First-principles data

- As₃SnTe₆ in P2₁/m: r2SCAN+rVV10 ωp 1.51 eV, root mean square (RMS) electron velocity on the Fermi surface 3.03 ×10⁵ m/s, product of electrical resistivity ρ and carrier mean free path λ 72.4 ×10⁻¹⁶ Ω m², minimum unscreened plasma frequency 0.83 eV, largest principal value of ωp 2.13 eV, resistivity × MFP along the best axis 39.4 ×10⁻¹⁶ Ω m²
- Ni2Cu2Zn3 in Cmmm: r²SCAN ωp 6.30 eV, root mean square (RMS) electron velocity on the Fermi surface 7.48 ×10⁵ m/s, product of electrical resistivity ρ and carrier mean free path λ 9.67 ×10⁻¹⁶ Ω m², minimum unscreened plasma frequency 5.34 eV, largest principal value of ωp 7.36 eV, resistivity × MFP along the best axis 7.68 ×10⁻¹⁶ Ω m²
- Ba-Mg-Au-Al compound Ba₂MgAu₄Al₃ in P4̄m2: r²SCAN ωp 4.10 eV, root mean square (RMS) electron velocity on the Fermi surface 4.62 ×10⁵ m/s, product of electrical resistivity ρ and carrier mean free path λ 15.2 ×10⁻¹⁶ Ω m², minimum unscreened plasma frequency 3.52 eV, largest principal value of ωp 4.36 eV, resistivity × MFP along the best axis 13.1 ×10⁻¹⁶ Ω m²
- Zr-Mn-Ni compound Zr₂MnNi₂ in Immm: r²SCAN ωp 2.72 eV, root mean square (RMS) electron velocity on the Fermi surface 2.29 ×10⁵ m/s, product of electrical resistivity ρ and carrier mean free path λ 16.5 ×10⁻¹⁶ Ω m², minimum unscreened plasma frequency 2.35 eV, largest principal value of ωp 3.06 eV, resistivity × MFP along the best axis 13.2 ×10⁻¹⁶ Ω m²
- Y2ScAg in P4mm: r²SCAN ωp 2.36 eV, root mean square (RMS) electron velocity on the Fermi surface 2.45 ×10⁵ m/s, product of electrical resistivity ρ and carrier mean free path λ 24.5 ×10⁻¹⁶ Ω m², minimum unscreened plasma frequency 1.45 eV, largest principal value of ωp 2.70 eV, resistivity × MFP along the best axis 19.5 ×10⁻¹⁶ Ω m²
- platinum gallium arsenide (Pt₈Ga₂As) in P4/mmm: r²SCAN ωp 2.70 eV, root mean square (RMS) electron velocity on the Fermi surface 2.97 ×10⁵ m/s, product of electrical resistivity ρ and carrier mean free path λ 23.4 ×10⁻¹⁶ Ω m², minimum unscreened plasma frequency 2.65 eV, largest principal value of ωp 2.80 eV, resistivity × MFP along the best axis 22.0 ×10⁻¹⁶ Ω m²
- Ca2NiAl4Ge2 in I4/mmm: r²SCAN ωp 2.19 eV, root mean square (RMS) electron velocity on the Fermi surface 3.15 ×10⁵ m/s, product of electrical resistivity ρ and carrier mean free path λ 39.3 ×10⁻¹⁶ Ω m², minimum unscreened plasma frequency 1.48 eV, largest principal value of ωp 2.48 eV, resistivity × MFP along the best axis 33.4 ×10⁻¹⁶ Ω m²
- Mg3AgSn2 in P4/mmm: r²SCAN ωp 8.56 eV, root mean square (RMS) electron velocity on the Fermi surface 12.3 ×10⁵ m/s, product of electrical resistivity ρ and carrier mean free path λ 8.82 ×10⁻¹⁶ Ω m², minimum unscreened plasma frequency 7.56 eV, largest principal value of ωp 9.01 eV, resistivity × MFP along the best axis 8.36 ×10⁻¹⁶ Ω m²
- Ta-V-W compound TaV₄W in F4̄3m: r²SCAN ωp 3.40 eV, root mean square (RMS) electron velocity on the Fermi surface 5.45 ×10⁵ m/s, product of electrical resistivity ρ and carrier mean free path λ 24.0 ×10⁻¹⁶ Ω m²
- Ti-Pt-Sn compound Ti₂Pt₉Sn in P4/mmm: r²SCAN ωp 1.88 eV, root mean square (RMS) electron velocity on the Fermi surface 2.76 ×10⁵ m/s, product of electrical resistivity ρ and carrier mean free path λ 41.5 ×10⁻¹⁶ Ω m², minimum unscreened plasma frequency 1.67 eV, largest principal value of ωp 1.98 eV, resistivity × MFP along the best axis 37.5 ×10⁻¹⁶ Ω m²
- Nb-Mo-Rh-Pt compound NbMoRhPt in Pmmm: r²SCAN ωp 6.50 eV, root mean square (RMS) electron velocity on the Fermi surface 7.28 ×10⁵ m/s, product of electrical resistivity ρ and carrier mean free path λ 8.84 ×10⁻¹⁶ Ω m², minimum unscreened plasma frequency 6.39 eV, largest principal value of ωp 6.56 eV, resistivity × MFP along the best axis 8.50 ×10⁻¹⁶ Ω m²
- strontium vanadium germanide (SrVGe₃) in P6₃/mmc: r²SCAN ωp 1.96 eV, root mean square (RMS) electron velocity on the Fermi surface 2.78 ×10⁵ m/s, product of electrical resistivity ρ and carrier mean free path λ 38.0 ×10⁻¹⁶ Ω m², minimum unscreened plasma frequency 1.82 eV, largest principal value of ωp 2.02 eV, resistivity × MFP along the best axis 37.4 ×10⁻¹⁶ Ω m²
- Hf-Co-Cu compound Hf₂CoCu in Fm3̄m: r²SCAN ωp 4.21 eV, root mean square (RMS) electron velocity on the Fermi surface 4.53 ×10⁵ m/s, product of electrical resistivity ρ and carrier mean free path λ 13.8 ×10⁻¹⁶ Ω m², degree of spin polarization of the current 46 %
- Mg-Ti-Ni-Zn compound MgTiNiZn in F4̄3m: r²SCAN ωp 3.30 eV, root mean square (RMS) electron velocity on the Fermi surface 3.18 ×10⁵ m/s, product of electrical resistivity ρ and carrier mean free path λ 16.0 ×10⁻¹⁶ Ω m²
- La2RuN3 in Immm: r²SCAN ωp 0.46 eV, root mean square (RMS) electron velocity on the Fermi surface 2.37 ×10⁵ m/s, product of electrical resistivity ρ and carrier mean free path λ 649 ×10⁻¹⁶ Ω m², minimum unscreened plasma frequency 0.20 eV, largest principal value of ωp 0.58 eV, resistivity × MFP along the best axis 451 ×10⁻¹⁶ Ω m²
- Hf-Zn compound HfZn₃ in Cmcm: r²SCAN ωp 4.75 eV, root mean square (RMS) electron velocity on the Fermi surface 6.30 ×10⁵ m/s, product of electrical resistivity ρ and carrier mean free path λ 14.6 ×10⁻¹⁶ Ω m², minimum unscreened plasma frequency 3.88 eV, largest principal value of ωp 5.50 eV, resistivity × MFP along the best axis 11.8 ×10⁻¹⁶ Ω m²